Computed values

| Formula | Case | Method | Remark | Mean nearest-neighbor distance of Cu [Å] | Displacement of Cu from the lattice site [Å] | Mean nearest-neighbor distance of the replaced atom in the undoped host [Å] |
|---|---|---|---|---|---|---|
| bulk CdTe (F-43m) in which 3.12% of the cadmium sites are occupied by copper (impurity density 4.5×10²⁰ cm⁻³) | periodically repeated neutral dopants, r2SCAN+rVV10 lattice constants of the pristine host, site symmetry -43m | r²SCAN | not checked against measurements | 2.598 | 0.00 | 2.822 |